DFT results

## hydroxylated α-Al2O3(0001) surface with 15.3 bridging OH groups per nm², O atom (in C4H10AlO3; bonded to 2 O) of the adsorbed product of the step O-AlEt2* + O3 → O-AlEt(CH2CH2-OOOH)* (earlier: AlEt3 monomer binds at O-H and loses Et as C2H6), surface coverage 0.73 nm⁻²
r²SCAN on r²SCAN+rVV10 geometries results
remark: the product may have lower forms; less sure, as electrons probably drifted into a level that the hole pulls down
Bader charge of O (with the core hole, counting its charge): 0.02 e
adsorbate's gain of Bader electrons with the core hole (which overstates the charge transfer): 0.24

## hydroxylated monoclinic ZrO2(-111), with 4.5 bridging OH per nm², surface O atom (bonded to 3 Zr, and to P of the adsorbate; 0.6 Å below the adsorbate-free surface's top heavy atom) beside reacted PCl3 (split into ClP (on O) and 2 × Cl (on Zr)), coverage 0.75 per nm²
r²SCAN on r²SCAN+rVV10 geometries results
remark: other products may be lower
Bader charge of O (ground state): -1.49 e
Bader charge of O (with the core hole, counting its charge): -0.90 e